Computed values

Task: estimate the TPSS result for Ba₂CaSnSe₂S₂ (space group P2/m) (remark: doubtful: it includes the strain energy of another functional's geometry).
Answer: mixing enthalpy with respect to P2/m Ba₂CaSnSe₄ and P2/m Ba₂CaSnS₄ 15.96 meV atom⁻¹